DFT results

| Compound | System | Functional | Remark | Result |
|---|---|---|---|---|
| β-Si3N4(0001) with 6.0 NH2/nm² and 6.0 NH/nm² | gain peak (mostly the bend of NH bonded to two Si) in the infrared difference spectrum (after less before, reacting groups only, field normal to the surface, 20 cm-1 line width) of the step N-H* + Hf(NEtMe)4 → N-Hf(NEtMe)3* + HNEtMe, 1.5 nm² cell | r2SCAN+rVV10 | such values missed their lab check in r2SCAN+rVV10; the product may have lower forms | harmonic wavenumber 1158 cm-1 |
| bare Si(100), with buckled dimers (p(2×2)) | band of the antisymmetric C-H stretch of CH3 bonded to N (mixed with the antisymmetric C-H stretch of CH3 bonded to C; the higher in wavenumber of 2 such; 6 modes per cell) at the reacting site after the step Hf(NEtMe)4 → Hf(NEtMe)3* + NEtMe*, 1.2 nm² cell | r2SCAN+rVV10 | the product may have lower forms | harmonic wavenumber (intensity-weighted mean) 3067 cm-1; anharmonic wavenumber (Morse estimate) 2936 cm-1; harmonic wavenumber with D in place of H 2268 cm-1 |
| α-cristobalite SiO2(101) surface with 4.9 single silanol groups per nm² | band of the rock of CH2 bonded to C and Si (mixed with the antisymmetric Si-O stretch of O bonded to C and Si; the higher in wavenumber of 2 such; one mode per cell) at the reacting site after the step O-H* + Si(nPr)(OMe)3 → O-Si(nPr)(OMe)2* + MeOH, 1.6 nm² cell | DFT (PBEsol) | such values missed their lab check in r2SCAN+rVV10; the product may have lower forms | harmonic wavenumber 795 cm-1 |